DFT results

Calculations on Pb2SeS in R-3m (temperature: 600, bands: hse06, doping: 20) with Boltzmann transport at a constant relaxation time (r2SCAN's bands fitted to HSE06's, with spin-orbit coupling) yield a Seebeck coefficient at 600 K and a hole concentration of 10²⁰ cm⁻³ in the constant relaxation time approximation of 114 uV/K, a p-type conductivity mass at 600 K and a doping level of 10²⁰ cm⁻³ of 0.20 m_0, a complexity factor (p-type, 10²⁰ carriers/cm³, 600 K) of 3.5, a power factor S²σ at optimal hole doping at 600 K for a relaxation time of 10 fs of 21.5 μW/(cm K²), a p-type PF_max (best axis, 600 K, τ = 10 fs) of 21.6 μW/(cm K²) and a p-type power factor anisotropy at 600 K (best-axis peak over worst-axis value at the same doping) of 1.0.